Relaxed structures from a DFT study of these cases:
- a bilayer of α-In2Se3-type In2Te3 (fourfold side up) on α-In2Se3-type In2Te3 (fourfold side down) in AbBcA BaCcB stacking; sites lettered from the bottom, anions in capitals
- a bilayer of α-In2Se3-type In2Te3 (fourfold side up) on α-In2Se3-type In2Te3 (fourfold side down) midway between AbBcA BaCcB and AbBcA CbAaC stacking; sites lettered from the bottom, anions in capitals
- a bilayer of α-In2Se3-type In2Te3 (fourfold side up) on α-In2Se3-type In2Te3 (fourfold side down) in AbBcA AcBbA stacking; sites lettered from the bottom, anions in capitals
- a bilayer of α-In2Se3-type In2Te3 (fourfold side up) on α-In2Se3-type In2Te3 (fourfold side down) sliding from AbBcA BaCcB to AbBcA CbAaC stacking; sites lettered from the bottom, anions in capitals
- a bilayer of α-In2Se3-type In2Te3 (fourfold side up) on α-In2Se3-type In2Te3 (fourfold side down) with its upper layer shifted 1/6 of the cell's long diagonal from AbBcA AcBbA stacking; sites lettered from the bottom, anions in capitals
- a bilayer of α-In2Se3-type In2Te3 (fourfold side up) on α-In2Se3-type In2Te3 (fourfold side down) with its upper layer shifted 5/12 of the cell's long diagonal from AbBcA AcBbA stacking; sites lettered from the bottom, anions in capitals

They can include metastable forms, forms that only their symmetry keeps from distorting, and reference structures, such as a clean host or a free molecule. Many lattices were held, and may come from another functional.

A free-standing sheet (4 In and 6 Te atoms), relaxed in r2SCAN+rVV10:
10
Lattice="3.7448 -2.1621 0 3.7448 2.1621 0 0 0 32" pbc="T T F"
Te 0 0 6.545
In 2.497 0 7.907
Te 2.497 0 10.629
In 4.993 0 12.43
Te 0 0 13.899
Te 0 0 18.101
In 4.993 0 19.57
Te 2.497 0 21.371
In 2.497 0 24.093
Te 0 0 25.455

A free-standing sheet (4 In and 6 Te atoms), relaxed in r2SCAN+rVV10 with the layers' lateral shift held:
10
Lattice="3.7448 -2.1621 0 3.7448 2.1621 0 0 0 32" pbc="T T F"
Te 0.304 0 6.919
In 2.809 0 8.282
Te 2.431 0 10.976
In 4.736 0 12.808
Te 7.195 0 14.277
Te 1.485 0 17.731
In 6.478 0 19.2
Te 3.84 0 21.018
In 3.456 0 23.714
Te 0.968 0 25.077

A free-standing sheet (4 In and 6 Te atoms), relaxed in r2SCAN+rVV10:
10
Lattice="3.7448 -2.1621 0 3.7448 2.1621 0 0 0 32" pbc="T T F"
Te 0 0 7.026
In 2.497 0 8.388
Te 2.497 0 11.109
In 4.993 0 12.91
Te 0 0 14.381
Te 2.497 0 17.619
In 0 0 19.093
Te 4.993 0 20.888
In 4.993 0 23.612
Te 2.497 0 24.974

A free-standing sheet (4 In and 6 Te atoms), relaxed in r2SCAN+rVV10 with the layers' lateral shift held:
10
Lattice="3.7448 -2.1621 0 3.7448 2.1621 0 0 0 32" pbc="T T F"
Te 7.364 0 7.004
In 2.367 0 8.366
Te 2.535 0 11.082
In 5.098 0 12.886
Te 0.112 0 14.357
Te 3.06 0 17.643
In 0.568 0 19.116
Te 5.599 0 20.914
In 5.686 0 23.635
Te 3.187 0 24.998

A free-standing sheet (4 In and 6 Te atoms), relaxed in r2SCAN+rVV10 with the layers' lateral shift held:
10
Lattice="3.7448 -2.1621 0 3.7448 2.1621 0 0 0 32" pbc="T T F"
Te 7.468 0 6.945
In 2.474 0 8.308
Te 2.502 0 11.03
In 5.009 0 12.829
Te 0.023 0 14.3
Te 3.768 0 17.7
In 1.264 0 19.171
Te 6.247 0 20.97
In 6.219 0 23.692
Te 3.723 0 25.055

A free-standing sheet (4 In and 6 Te atoms), relaxed in rev-vdW-DF2:
10
Lattice="3.7648 -2.1736 0 3.7648 2.1736 0 0 0 33" pbc="T T F"
Te 0 0 7.036
In 2.51 0 8.421
Te 2.51 0 11.172
In 5.02 0 12.971
Te 0 0 14.462
Te 0 0 18.538
In 5.02 0 20.029
Te 2.51 0 21.828
In 2.51 0 24.579
Te 0 0 25.964

A free-standing sheet (4 In and 6 Te atoms), relaxed in rev-vdW-DF2 with the layers' lateral shift held:
10
Lattice="3.7648 -2.1736 0 3.7648 2.1736 0 0 0 33" pbc="T T F"
Te 0.132 0 7.677
In 2.645 0 9.061
Te 2.476 0 11.808
In 4.912 0 13.609
Te 7.405 0 15.111
Te 2.297 0 18.022
In 7.377 0 19.52
Te 4.35 0 21.519
In 2.384 0 23.615
Te 7.435 0 25.057

A free-standing sheet (4 In and 6 Te atoms), relaxed in rev-vdW-DF2:
10
Lattice="3.7648 -2.1736 0 3.7648 2.1736 0 0 0 33" pbc="T T F"
Te 0 0 7.573
In 2.51 0 8.957
Te 2.51 0 11.708
In 5.02 0 13.505
Te 0 0 15.003
Te 2.51 0 17.993
In 0 0 19.501
Te 5.02 0 21.289
In 5.02 0 24.044
Te 2.51 0 25.428

A free-standing sheet (4 In and 6 Te atoms), relaxed in rev-vdW-DF2 with the layers' lateral shift held:
10
Lattice="3.7648 -2.1736 0 3.7648 2.1736 0 0 0 33" pbc="T T F"
Te 7.343 0 7.557
In 2.318 0 8.941
Te 2.574 0 11.681
In 5.173 0 13.485
Te 0.161 0 14.985
Te 3.065 0 18.012
In 0.561 0 19.519
Te 5.624 0 21.31
In 5.729 0 24.062
Te 3.218 0 25.447

A free-standing sheet (4 In and 6 Te atoms), relaxed in rev-vdW-DF2 with the layers' lateral shift held:
10
Lattice="3.7648 -2.1736 0 3.7648 2.1736 0 0 0 33" pbc="T T F"
Te 7.461 0 7.49
In 2.439 0 8.874
Te 2.534 0 11.625
In 5.073 0 13.42
Te 0.061 0 14.922
Te 3.826 0 18.078
In 1.309 0 19.58
Te 6.299 0 21.375
In 6.204 0 24.126
Te 3.696 0 25.51

A free-standing sheet (4 In and 6 Te atoms), relaxed in optB86b-vdW:
10
Lattice="3.7553 -2.1681 0 3.7553 2.1681 0 0 0 33" pbc="T T F"
Te 0 0 7.043
In 2.504 0 8.43
Te 2.504 0 11.178
In 5.007 0 12.976
Te 0 0 14.469
Te 0 0 18.531
In 5.007 0 20.024
Te 2.504 0 21.822
In 2.504 0 24.57
Te 0 0 25.957

A free-standing sheet (4 In and 6 Te atoms), relaxed in optB86b-vdW with the layers' lateral shift held:
10
Lattice="3.7553 -2.1681 0 3.7553 2.1681 0 0 0 33" pbc="T T F"
Te 0.128 0 7.676
In 2.635 0 9.063
Te 2.469 0 11.807
In 4.902 0 13.607
Te 7.391 0 15.11
Te 2.301 0 18.027
In 7.366 0 19.525
Te 4.348 0 21.524
In 2.366 0 23.607
Te 7.403 0 25.054

A free-standing sheet (4 In and 6 Te atoms), relaxed in optB86b-vdW:
10
Lattice="3.7553 -2.1681 0 3.7553 2.1681 0 0 0 33" pbc="T T F"
Te 0 0 7.573
In 2.504 0 8.96
Te 2.504 0 11.708
In 5.007 0 13.504
Te 0 0 15.003
Te 2.504 0 17.993
In 0 0 19.501
Te 5.007 0 21.289
In 5.007 0 24.04
Te 2.504 0 25.428

A free-standing sheet (4 In and 6 Te atoms), relaxed in optB86b-vdW with the layers' lateral shift held:
10
Lattice="3.7553 -2.1681 0 3.7553 2.1681 0 0 0 33" pbc="T T F"
Te 7.312 0 7.559
In 2.299 0 8.946
Te 2.577 0 11.68
In 5.169 0 13.484
Te 0.169 0 14.984
Te 3.053 0 18.012
In 0.556 0 19.519
Te 5.607 0 21.31
In 5.72 0 24.059
Te 3.215 0 25.446

A free-standing sheet (4 In and 6 Te atoms), relaxed in optB86b-vdW with the layers' lateral shift held:
10
Lattice="3.7553 -2.1681 0 3.7553 2.1681 0 0 0 33" pbc="T T F"
Te 7.442 0 7.49
In 2.432 0 8.877
Te 2.529 0 11.624
In 5.061 0 13.419
Te 0.061 0 14.921
Te 3.817 0 18.079
In 1.306 0 19.581
Te 6.284 0 21.376
In 6.187 0 24.123
Te 3.686 0 25.51

A free-standing sheet (4 In and 6 Te atoms), relaxed in LDA:
10
Lattice="3.693 -2.1322 0 3.693 2.1322 0 0 0 32" pbc="T T F"
Te 0 0 6.719
In 2.462 0 8.076
Te 2.462 0 10.781
In 4.924 0 12.538
Te 0 0 14.005
Te 0 0 17.995
In 4.924 0 19.462
Te 2.462 0 21.219
In 2.462 0 23.924
Te 0 0 25.281

A free-standing sheet (4 In and 6 Te atoms), relaxed in LDA with the layers' lateral shift held:
10
Lattice="3.693 -2.1322 0 3.693 2.1322 0 0 0 32" pbc="T T F"
Te 0.386 0 7.242
In 2.857 0 8.6
Te 2.369 0 11.26
In 4.61 0 13.056
Te 7.013 0 14.538
Te 1.554 0 17.477
In 6.482 0 18.961
Te 3.863 0 20.739
In 3.277 0 23.385
Te 0.827 0 24.744

A free-standing sheet (4 In and 6 Te atoms), relaxed in LDA:
10
Lattice="3.693 -2.1322 0 3.693 2.1322 0 0 0 32" pbc="T T F"
Te 0 0 7.282
In 2.462 0 8.64
Te 2.462 0 11.346
In 4.924 0 13.1
Te 0 0 14.58
Te 2.462 0 17.414
In 0 0 18.906
Te 4.924 0 20.651
In 4.924 0 23.361
Te 2.462 0 24.719

A free-standing sheet (4 In and 6 Te atoms), relaxed in LDA with the layers' lateral shift held:
10
Lattice="3.693 -2.1322 0 3.693 2.1322 0 0 0 32" pbc="T T F"
Te 7.212 0 7.265
In 2.284 0 8.623
Te 2.523 0 11.317
In 5.064 0 13.078
Te 0.151 0 14.559
Te 3.012 0 17.436
In 0.557 0 18.926
Te 5.517 0 20.674
In 5.613 0 23.381
Te 3.15 0 24.74

A free-standing sheet (4 In and 6 Te atoms), relaxed in LDA with the layers' lateral shift held:
10
Lattice="3.693 -2.1322 0 3.693 2.1322 0 0 0 32" pbc="T T F"
Te 7.312 0 7.198
In 2.385 0 8.556
Te 2.49 0 11.261
In 4.981 0 13.013
Te 0.066 0 14.497
Te 3.759 0 17.503
In 1.288 0 18.987
Te 6.183 0 20.739
In 6.078 0 23.444
Te 3.619 0 24.802

A free-standing sheet (4 In and 6 Te atoms), relaxed in r2SCAN+rVV10 with the layers' lateral shift held:
10
Lattice="3.7448 -2.1621 0 3.7448 2.1621 0 0 0 32" pbc="T T F"
Te 3.724 2.009 6.917
In 2.475 -0.158 8.279
Te 2.497 0.04 10.993
In 5.009 0.13 12.8
Te 3.77 -2.021 14.271
Te 3.77 0.4 17.729
In 1.264 0.41 19.2
Te 6.242 0.501 21.007
In 6.22 0.698 23.721
Te 3.724 0.694 25.083
